DFT results

According to r²SCAN+rVV10, the surface obtained by adsorbing 6.8 HF per nm² on the bare (111) face of bixbyite-structured In₂O₃ (1.78 nm² cell) (remark: a rebuilt layer, which a real surface needn't reach; from a provisional projection) has a mean ICOHP of the intact back bonds to In before the modification (lifted surface O bonded to 2 H of the added atoms) of -4.11 eV and a mean ICOHP of the intact back bonds to In after the modification (lifted surface O bonded to 2 H of the added atoms) of -3.02 eV.